First-principles data

LDA predicts that a neutral V_C center in rhombohedral Sc₂CS (space group R3̄m) (simulation box of 28 atoms) has a mean density of states in a window of roughly ±0.4 eV centred on EF of 0.226 states/eV per atom.
BLYP predicts that trigonal rubidium thallium sulfide (RbTlS) (space group P3m1) has a computed energy gap of 1.53 eV.
HISS+SOC gives a (100) film of ScZrIn (about 8 Å thick, with Ga for the outermost In) a workfunction of 3.21 eV.
PBEsol gives a neutral V_Ga center (site 1 of 3) in tetragonal intermetallic Ba₂PdZn₃Ga₄ (space group P4̄m2) (simulation box of 30 atoms) a mean density of states in a window of roughly ±0.4 eV centred on EF of 0.503 states/eV per atom.